Computed values

- bare α-quartz SiO2(0001), closed by siloxane bridges, etch step (*O)4Si + HF(g) + NH3(g) → (*O)3SiF + *OH + NH3(g) (HF breaking the Si-O back bond, with NH3 as the proton's relay), simulation cell of 1.44 nm²: HSE06-D3(BJ)//r2SCAN+rVV10 with a ωB97M-V cluster correction (remark: r2SCAN+rVV10 missed its lab check on barriers; the products lie above the transition state; the saddle covers only part of the step) activation energy from the adsorbed state 0.19 eV, transition state energy ETS referenced to the free reactants -0.70 eV
- boron–technetium neutral-atom pair in isolation, lowest state found, φ defined by V(r) = (Z_1Z_2e²/4πε_0r)φ(r): scalar-relativistic r2SCAN (remark: not checked against measurements) screening function at r = 0.4 Å 0.112, screening function at r = 0.45 Å 0.0910, screening function at r = 0.5 Å 0.0747, screening function at r = 0.6 Å 0.0516